Ge2SiN4 (Fd-3m) by RPBE (remark: doubtful: it includes the strain energy of another functional's geometry) => energy difference with respect to the Imma (form 1) structure 88.99 meV/atom